Calculated properties

- trigonal ZnMg2Si3N6 (space group No. 157): GGA-PBE shear modulus (VRH average) 85.72 GPa, isotropic Young's modulus in the Voigt–Reuss–Hill (VRH) scheme 216.8 GPa, highest Γ-point phonon frequency of the simulation cell 1014 cm^-1, ZnSiN2–MgSiN2 mixing energy (P3m1 endmembers as reference) -7.672 meV per atom
- orthorhombic ZnHg2Te3 (space group No. 44): PBE+D3 lowest zone-centre optic mode frequency (negative when imaginary) 18.77 cm^-1
- ZrSiO4 (space group I41/amd), (110) surface, 7.0 Å film: GGA-PBE conduction band minimum below the vacuum level 3.58 eV
- tetragonal NbZrO4 (space group No. 115): WC (remark: doubtful) density of states N(E) averaged over approximately E_F ± 0.4 eV 0.503 states/eV per atom
- hexagonal AgBaAs (space group No. 194), neutral As vacancy, 24-atom supercell, elemental reference states: LAK (remark: doubtful: it includes the strain energy of another functional's geometry) formation energy 3.11 eV
- trigonal WSSe (space group No. 164), isolated sheet, 4 monolayers: optB88-vdW ionization energy 4.71 eV
- fluorite-type barium dichloride, (111) slab, thickness t = 4.3 Å: r²SCAN conduction band minimum below the vacuum level 1.46 eV
- trigonal MoWS3Se (space group No. 156), As incorporated on the Se sublattice, substituted fraction x = 1/4: HSEsol calculated widest band gap in the vicinity of the Fermi level 1.010 eV, calculated energy of the lowest unoccupied state relative to the highest occupied state 0.000 eV